Simulation summary

Sc₅Ni₃ (space group P6₃/mcm) by DFT (r2SCAN) → Sc 3d partial density of states at the Fermi level per eV per Sc atom 0.98, Ni 3d partial density of states at the Fermi level per eV per Ni atom 0.29
MgIr₂Ga (space group P4/mmm) by DFT (r2SCAN) → interband ε_2 at 0.5 eV 36, interband ε_2 at 0.75 eV 11, interband ε_2 at 1 eV 5.7, interband ε_2 at 1.25 eV 6.0, interband ε_2 at 1.5 eV 7.0, interband ε_2 at 2 eV 12
Mg2Ni2Ta2O9 (space group P-3c1) by r²SCAN+U → electron DOS effective mass 12 m_0, N_c at 300 K 1.1e+21 cm^-3, spacing of the two lowest conduction bands in the spin channel of the CBM 0.00 eV, effective mass of a hole (m*_h) 7.0 m_0, density-of-states mass m_d* for holes 9.3 m_0, effective DOS N_v (T = 300 K) 7.1e+20 cm^-3
Cr₅Te₂Se₆ (space group C2/m) by hybrid DFT (HSE06) → calculated band-gap energy 0.00 eV
Ba4Ru2WO12 (space group R3m) by DFT (r2SCAN) → effective DOS N_v (T = 300 K) 2.2e+20 cm^-3, separation of the two highest valence bands in the VBM spin channel 0.15 eV, energy separation between the spin-up and spin-down valence-band maxima 0.47 eV
CaCdBr₄ (space group C2/m) by r²SCAN+rVV10 → intralayer electron effective mass 0.34 m_0, electron DOS effective mass 0.38 m_0, N_c at 300 K 5.9e+18 cm^-3, energy of the next conduction band above the lowest one 1.82 eV, effective mass of a hole (m*_h) 2.3 m_0, intralayer hole effective mass 5.1 m_0
Fe₃Pt₂ (space group Fdd2) by DFT (r2SCAN) → magnetization M 2.02 Bohr magnetons per atom
Mg₁₇MnAl₁₁ (space group Cm) by DFT (r2SCAN) → electronic density of states at the Fermi level N(E_F) 0.35 per eV per atom
LaAlSn₂ (space group P4/mmm) by DFT (r2SCAN) → mean Bader atomic volume of lanthanum 22.7 Å3, mean Bader atomic volume of aluminum 22.3 Å3, mean Bader atomic volume of tin 29.1 Å3
Zr3Rh2PdZn2Al (space group Amm2) by DFT (r2SCAN) → absorption cross section per particle volume (C_abs/V) for a small sphere immersed in water, 400 to 700 nm 14 μm²/μm³, absorption cross section per particle volume (C_abs/V) for a small sphere immersed in water, 700 to 1350 nm 5.4 μm²/μm³
Ca₂Zn₁₆Al (space group R3m) by DFT (r2SCAN) → occupation n_3d per Zn atom 10, normalized first moment of the occupied Zn 3d projected density of states about E_F -7.78 eV, occupation n_3p per Al atom 3.6, normalized first moment of the occupied Al 3p projected density of states about E_F -3.61 eV
NaCuMgS₂ (space group P2/c) by DFT (r2SCAN) → average electron effective mass 0.61 m_0